DFT results

compound & symmetry & system & theory & remark & isotropic ¹⁷⁷Hf hyperfine coupling a [MHz] & axial ¹⁷⁷Hf hyperfine coupling b (A∥ = a + 2b) [MHz] \\
\hline
baddeleyite-type HfO2 & - & La atom occupying a Hf lattice site, charge +1, spin 1, about C1 symmetry, nucleus: Hf with 7 O at 2.02 to 2.45 Å, 2.05 Å from the atom with the most spin & r²SCAN on HSE06 geometries & a lower, rearranged state exists; the isotropic part lacks core polarization & -9.61 & -0.43 \\
HfZrO4 & Pc & F atom occupying an O lattice site, polar orthorhombic phase, Hf and Zr in alternate (001) planes, charge 0, spin 1/2, on the O site with 1 Hf and 2 Zr at a mean 2.11 Å, about C1 symmetry, nucleus: Hf with 7 O at 2.04 to 2.27 Å, 3.49 Å from the atom with the most spin & DD-PBE0 on HSE06 geometries & hardly checked against measurements for such a metal; the isotropic part lacks core polarization & 6.97 & -0.37 \\
zircon-type HfSiO4 & - & Si-on-Hf antisite, charge +2, spin 1, about C1 symmetry, nucleus: Hf with 8 O at 2.05 to 2.56 Å, 4.07 Å from the atom with the most spin & DD-PBE0 on HSE06 geometries & a lower, rearranged state exists; the isotropic part lacks core polarization & -8.22 & 0.28 \\